WC run on MgHf2In3 (P4/mmm), Hg substituting for In (next to 4 Hf, 4 In and 4 Mg), 16.7% Hg finished: near-Fermi-level density of states (DOS, window half-width ≈ 0.4 eV) = 0.548 states/eV per atom
r2SCAN run on MgSc2Se (#166), (11-20) facet, 9.0 Å thick film finished: near-Fermi-level density of states (DOS, window half-width ≈ 0.2 eV) = 0.821 states/eV per atom
r2SCAN run on MoS3SeTa (#8) (remark: doubtful: it includes the strain energy of another functional's geometry) finished: formation energy from the elements = -1.0 eV atom⁻¹
r2SCAN run on TaVPt2 (C2/m) finished: near-Fermi-level density of states (DOS, window half-width ≈ 0.4 eV) = 0.795 states/eV per atom, E_mix (ref. VPt and TaPt, both Pmma) = -8.805 meV per atom
rev-vdW-DF2 run on Ga2Mg6N (#225), (111) facet, 5.0 Å thick film (remark: doubtful) finished: near-Fermi-level density of states (DOS, window half-width ≈ 0.2 eV) = 0.429 states/eV per atom
PBEsol run on FeSiTi (#189) finished: maximum site-projected spin moment = 0.871 μB
HSE06 run on AgAlCd2Se4 (#121) finished: cell volume per atom = 27 A^3/atom
SevenNet-l3i5 (machine-learned potential) run on CSbTi2 (#166) finished: formation energy from the elements = -0.8 eV atom⁻¹